{"formula": "m-Hf0.5Zr0.5O2 (010) slab in vacuum (P21/c, 6 cation layers)", "case": "Hf and Zr in alternate planes, with 1 HCl taken up on each face per 27 Å² cell", "xc": "one-shot HSE06 on r²SCAN+rVV10 orbitals and geometries", "remark": "not checked against measurements; sensitive to the arrangement of H; the k-mesh can miss a band edge", "χ (from bulk CBM, face with higher E_vac) [eV]": 3.65, "electron affinity measured from the bulk E_C to the lower of the two surface vacuum levels [eV]": 3.62}
{"formula": "a free-standing (001) film of 6 cation layers cut from polar orthorhombic (Pca21) ZrO2", "case": "polar axis c, with 1 H2O taken up on each face and 1 × (H⁺ taken off on the positive face and H⁺ added on the negative face) per 27 Å² cell", "xc": "one-shot HSE06 on r²SCAN+rVV10 orbitals and geometries", "remark": "not checked against measurements; sensitive to the arrangement of H; the k-mesh can miss a band edge", "bulk-referenced electron affinity (positive polarization face) [eV]": 1.93, "electron affinity of the P− face measured from the bulk E_C [eV]": 0.96}
{"formula": "6-cation-layer rutile (P42/mnm) TiO2(101) slab in vacuum", "case": "2×1 cell, with 3 H2O taken up on each face per 50 Å² cell", "xc": "one-shot HSE06 on r²SCAN+rVV10 orbitals and geometries", "remark": "not checked against measurements; sensitive to the arrangement of H; one-shot gaps come out too wide in this compound; the k-mesh can miss a band edge", "χ (from bulk CBM, face with higher E_vac) [eV]": 3.13, "electron affinity measured from the bulk E_C to the lower of the two surface vacuum levels [eV]": 3.05}
{"formula": "(001) slab in vacuum with 7 cation layers cleaved from bulk θ-Al2O3 (space group C2/m)", "case": "indexed on a 11.8 × 2.9 × 5.6 Å cell, bare", "xc": "r²SCAN+rVV10", "remark": "not checked against measurements; the k-mesh can miss a band edge", "χ (from bulk CBM, face with higher E_vac) [eV]": 4.62, "electron affinity measured from the bulk E_C to the lower of the two surface vacuum levels [eV]": 2.85}
{"formula": "free-standing HfO2 slab (parent phase: tetragonal P42/nmc, orientation: (101), cation layers: 2)", "case": "indexed on a 3.6 × 3.6 × 5.2 Å cell, with 4 H2O taken up on each face per 45 Å² cell", "xc": "r²SCAN+rVV10", "remark": "not checked against measurements; it may have no barrier to the lower form; sensitive to the arrangement of H; only metastable; the k-mesh can miss a band edge", "average bulk-based EA of the two surfaces [eV]": 0.70}
{"formula": "free-standing (100) film of 7 cation layers cut from body-centred tetragonal (P42/mnm) GaN", "case": "indexed on a 5.5 × 5.5 × 3.2 Å cell, bare", "xc": "one-shot HSE06 on r²SCAN+rVV10 orbitals and geometries", "remark": "not checked against measurements; the k-mesh can miss a band edge", "average bulk-based EA of the two surfaces [eV]": 3.33}
{"formula": "wurtzite AlN (0001) slab model (space group P63mc, 3 cation layers, no substrate)", "case": "2×2 cell, with 3 × (OH⁻ added on the positive face and H⁺ added on the negative face) per 33 Å² cell", "xc": "HSE06 on r²SCAN+rVV10 geometries", "remark": "not checked against measurements; sensitive to the arrangement of H; the k-mesh can miss a band edge", "bulk-referenced electron affinity (positive polarization face) [eV]": 0.31, "electron affinity of the P− face measured from the bulk E_C [eV]": -0.54}
{"formula": "3-cation-layer rutile (P42/mnm) SnO2(100) slab in vacuum", "case": "bare", "xc": "r²SCAN+rVV10", "remark": "not checked against measurements; the k-mesh can miss a band edge", "average bulk-based EA of the two surfaces [eV]": 6.50}
{"formula": "a free-standing (100) film of 5 cation layers cut from rock salt (Fm-3m) MgO", "case": "bare", "xc": "HSE06 on r²SCAN+rVV10 geometries", "remark": "not checked against measurements; the k-mesh can miss a band edge", "average bulk-based EA of the two surfaces [eV]": -0.57}